DFT results

crystal & symmetry & system & method & lowest q = 0 optical phonon frequency ν$_{opt}$ (minus sign if imaginary) [1/cm] \\
\hline
Ba$_{3}$PtO$_{4}$ & I4/mmm & (001) biaxial strain, ε = +0.5% & DFT (LDA) & 30.62 \\
In$_{5}$PAs$_{2}$Sb$_{2}$ & Imm2 & - & DFT-PBEsol & 37.24 \\